Calculated properties

Task: estimate the HSE result for BaPd2F8 (C2/m).
Answer: theoretical electronic band gap 3.22 eV

Q: What does r²SCAN give for Ga3Ge (I4/mmm)?
A: The theoretical electronic band gap is 0.00 eV.

Q: What does HSE give for KGdBeS3 (Cmcm)?
A: The theoretical electronic band gap is 3.54 eV.

Q: What does HSE give for Ag3IrF6 (P21/c)?
A: The theoretical electronic band gap is 2.00 eV.

Task: estimate the r²SCAN result for Sr3GaAl (Pmmn).
Answer: theoretical electronic band gap 0.00 eV

Task: estimate the HSE result for KAg(NO3)2 (P21/c).
Answer: theoretical electronic band gap 4.24 eV

Q: What does HSE give for Fe3Ti(PO4)6 (R3)?
A: The theoretical electronic band gap is 0.59 eV.

Task: estimate the HSE result for Tl2CaMnCl6 (R-3).
Answer: theoretical electronic band gap 5.15 eV